DFT results

[r²SCAN] Nb2W3Cr4 in #164: cell volume per atom = 14.4 Å³ per atom
[DFT-LDA] NiAuPb2 in P-3m1, -3.6% biaxial strain in the (10-10) plane: cell volume per atom = 20.2 Å³ per atom
[GGA-PBEsol] BaCuBSe3 in #12: cell volume per atom = 23.4 Å³ per atom
[r²SCAN] ScHOSe in #11: cell volume per atom = 14.3 Å³ per atom